Calculated properties

When the removal of one surface atom as GeCl4(g) on Si₀.₅Ge₀.₅(100)-p(2×2) buckled dimers + 8.2 Cl/nm² (adsorbed on the bare surface) (surface unit cell of 1.23 nm²) is calculated with r2SCAN+rVV10 (remark: not checked against measurements; a rebuilt layer, which a real surface needn't reach; an upper bound; one random arrangement of the alloy), the E_rem, lowest value among the sites found, any ligands sourced from the surface is 5.20 eV.
When the removal of one surface atom as SiBr(g) on 4H-SiC(000-1), with one H on each top C atom, after replacing 9.2 H per nm² by Br (0.98 nm² cell) is calculated with r2SCAN+rVV10 (remark: not checked against measurements; a rebuilt layer, which a real surface needn't reach; an upper bound; on the hexagonally stacked one of this polytype's two terraces), the E_rem, lowest value among the sites found, any ligands sourced from the surface is 4.88 eV.
When the removal of one surface atom as AuCl3(g) on Cl-adsorbed Au(111) (θ = 3.4 Cl/nm², initially adsorbate-free surface) (surface unit cell of 0.87 nm²) is calculated with RPBE//r2SCAN+rVV10 (remark: not checked against measurements; an upper bound), the E_rem, lowest value among the sites found, any ligands sourced from the surface is 1.89 eV.
We ran rev-vdW-DF2//r2SCAN+rVV10 on the removal of one surface atom as NH3(g) on GaN(10-10), with one NH2 on each top Ga and one H on each top N, after adsorbing 8.1 HCl per nm² (0.99 nm² cell) (remark: not checked against measurements; an upper bound) and found that its E_rem, lowest value among the sites found, any ligands sourced from the surface is 0.62 eV.
When the removal of one surface atom as PF3(g) on InP(110) slab, initially bare, with F surface coverage of 2.7 atoms per square nanometre (surface unit cell of 1.47 nm²) is calculated with RPBE//r2SCAN+rVV10 (remark: not checked against measurements; a rebuilt layer, which a real surface needn't reach; an upper bound), the E_rem, lowest value among the sites found, any ligands sourced from the surface is 0.72 eV.
We ran RPBE//r2SCAN+rVV10 on the removal of one surface atom as Pd(g) on Br-adsorbed Pd(111) (θ = 11.4 Br/nm², initially adsorbate-free surface) (surface unit cell of 0.79 nm²) (remark: not checked against measurements; a rebuilt layer, which a real surface needn't reach; an upper bound; its electronic state is in doubt; r2SCAN+rVV10's magnetism here may be an artefact) and found that its E_rem, lowest value among the sites found, any ligands sourced from the surface is 3.08 eV.
We ran r2SCAN+rVV10 on the removal of one surface atom as NH3(g) on AlN(0001) with 4.0 × 10¹⁴ HCl/cm² adsorbed on an initial termination of 75% Al–OH and 25% Al–H₂O (surface unit cell of 1.00 nm²) (remark: not checked against measurements; a rebuilt layer, which a real surface needn't reach; an upper bound; the polar slab has an unscreened field; the starting surface has a lower form) and found that its E_rem, lowest value among the sites found, any ligands sourced from the surface is 2.60 eV.
When the removal of one surface atom as ZrF4(g) on rearranged form of bare monoclinic ZrO2(001), after adsorbing 8.4 HF per nm² (1.07 nm² cell) is calculated with rev-vdW-DF2//r2SCAN+rVV10 (remark: not checked against measurements; a rebuilt layer, which a real surface needn't reach; an upper bound), the E_rem, lowest value among the sites found, any ligands sourced from the surface is 3.49 eV.
We ran r2SCAN+rVV10 on the removal of one surface atom as LaF3(g) on hexagonal La₂O₃(0001) + 5.8 HF/nm² (adsorbed on the bare surface) (surface unit cell of 1.20 nm²) (remark: not checked against measurements; a rebuilt layer, which a real surface needn't reach; an upper bound) and found that its E_rem, lowest value among the sites found, any ligands sourced from the surface is 8.54 eV.
When the removal of one surface atom as Ir(g) on initially bare Ir(100), after adsorbing 10.2 O per nm² (1.18 nm² cell) is calculated with rev-vdW-DF2//r2SCAN+rVV10 (remark: not checked against measurements; a rebuilt layer, which a real surface needn't reach; an upper bound), the E_rem, lowest value among the sites found, any ligands sourced from the surface is 8.66 eV.
We ran HSE06//r2SCAN+rVV10 on the removal of one surface atom as CF2(g) on diamond(111), with one H on each top C atom, after replacing 9.1 H per nm² by F (surface unit cell of 0.88 nm²) (remark: not checked against measurements; an upper bound) and found that its E_rem, lowest value among the sites found, any ligands sourced from the surface is 8.86 eV.
When the removal of one surface atom as H2O(g) on initially clean monoclinic WO₃(001) with 2.8 HF per nm² adsorbed (surface unit cell of 1.08 nm²) is calculated with r2SCAN+rVV10 (remark: not checked against measurements; an upper bound), the E_rem, lowest value among the sites found, any ligands sourced from the surface is 1.31 eV.